DFT results

formula & method & remark & result \\
\hline
Ge/AlAsP (31.25% P) grown on Ge(110) & HSE06 + spin-orbit coupling & this method failed a lab check: barrier for electrons & electron barrier from Ge into AlAs$_{0.6875}$P$_{0.3125}$ -0.090 eV \\
Fm-3m Al(100)/Ibam SiSe$_2$(010) & r2SCAN+rVV10 & - & d$_{min}$ (film–substrate) 3.32 angstrom; interfacial dipole 0.19 eV \\